First-principles data

trigonal SrZnBiH(11$\bar{2}$0) surface in P3m1, 9.0 Å slab | HSE06 hybrid DFT | calculated E$_{gap}$ 1.93 eV
rhombohedral SrCa$_{2}$Mg$_{2}$Ga$_{2}$(11$\bar{2}$0) surface in R$\bar{3}$m, 7.3 Å slab | DFT (PBEsol) | calculated E$_{gap}$ 0.00 eV
UB2O6 in C2/c | HSE12s | calculated E$_{gap}$ 5.41 eV
LaIn6 in P4/nbm | r2SCAN meta-GGA | calculated E$_{gap}$ 0.00 eV
Ca$_{3}$Ni$_{4}$In$_{4}$, slab model of the (001) surface, around 8 Å in thickness, indices relative to the ordered structure's axes, outermost In exchanged for Zn | r2SCAN meta-GGA | calculated E$_{gap}$ 0.00 eV
cubic CaMgYZn(110) surface in F$\bar{4}$3m, 7.8 Å slab | HSE06 hybrid DFT | calculated E$_{gap}$ 0.00 eV
Sr2Zr3O8 in C2/m | vdW-DF3-opt1 | calculated E$_{gap}$ 3.86 eV
PtNi$_{2}$, slab model of the (010) surface, ≈11-Å-thick layer | HISS | calculated E$_{gap}$ 0.00 eV
tetragonal Ta$_{3}$WMo$_{2}$(110) surface in P4/mmm, 4.5 Å slab | GAM | calculated E$_{gap}$ 0.00 eV
tetragonal HfTaGe(001) surface in I4/mmm, 14.6 Å slab | r2SCAN meta-GGA | calculated E$_{gap}$ 0.00 eV
tetragonal TaRh$_{2}$Al in P4/mmm | PBEsol+DMFT | calculated E$_{gap}$ 0.00 eV
LaScPd2Ga2 in P-3m1, (10-10) surface, 3.8 Å film | HSE03+SOC | calculated E$_{gap}$ 0.00 eV
tetragonal YRh$_{2}$B$_{2}$C(100) surface in I4/mmm, 9.4 Å slab | DFT (PBEsol) | calculated E$_{gap}$ 0.00 eV
rhombohedral BaIrRhCu in R3m | HSE06 hybrid DFT | calculated E$_{gap}$ 0.00 eV
cubic Cs$_{2}$ThCl$_{6}$ in Fm$\bar{3}$m | HSE06 hybrid DFT | calculated E$_{gap}$ 6.62 eV
Pb4SnS4Te in I4mm | DFT (PBEsol) | calculated E$_{gap}$ 0.31 eV